Compound  Symmetry  Case  Theory  Remark  Formation energy E_f [eV]
rhombohedral Sc5Y2N7  R-3m  V(Sc)⁰ (site 3 of 3), 42-atom cell, μ_i = μ_i(pure element)  DFT-PBEsol  -  9.79
HfTi3O8  C222  neutral Ti interstitial, 36-atom cell, from the pure elements  optB88-vdW  doubtful: it includes the strain energy of another functional's geometry  -0.63
orthorhombic ordered W0.75Mo0.25  Cmmm  C(i)⁰, supercell size: 36 atoms, chemical potential limit: W-rich  DFT-r2SCAN  -  1.73
HfAsI  P3m1  neutral As vacancy, under -1% of biaxial strain in the (0001) plane (on the ordered crystal's own axes), 27-atom cell, from the pure elements  PET-OMat-S (machine-learned potential)  doubtful: it includes the strain energy of another functional's geometry  2.43
orthorhombic PdSe2  Pbca  Pd(Se)⁰, supercell size: 24 atoms, chemical potential limit: Se-rich  DFT-r2SCAN  doubtful: it includes the strain energy of another functional's geometry  1.58
In2SiS  R3m  neutral S vacancy, 28-atom cell, from the pure elements  DFT-PBEsol  doubtful: it includes the strain energy of another functional's geometry  1.72
tetragonal Ge2Si  I-4m2  Cu(i)⁰, supercell size: 30 atoms, chemical potential limit: Si-rich  DFT-PBE  -  1.54
monoclinic AlCu3  P21/m  V(Cu)⁰ (next to 5 Al and 7 Cu), supercell size: 32 atoms, chemical potential limit: Cu-rich  DFT-PBEsol  -  0.97
orthorhombic Sn2GeSiO8  Cmm2  V(O)⁰ (site 1 of 4), 24-atom cell, μ_i = μ_i(pure element)  SCAN  doubtful: it includes the strain energy of another functional's geometry  4.63
trigonal Nb2CN  P-3m1  V(Nb)⁰, 36-atom cell, μ_i = μ_i(pure element)  DFT-PBEsol  -  4.10
rhombohedral ordered Ge0.1Si0.9  R3m  Ge(Si)⁰ (site 3 of 9), supercell size: 30 atoms, chemical potential limit: Ge-rich  DFT (LDA)  doubtful: it includes the strain energy of another functional's geometry  0.03
monoclinic SnGe2Sb6S3Te9  Cm  Sn(i)⁰, 42-atom cell, μ_i = μ_i(pure element)  PET-OMAD-S (machine-learned potential)  doubtful: it includes the strain energy of another functional's geometry  0.45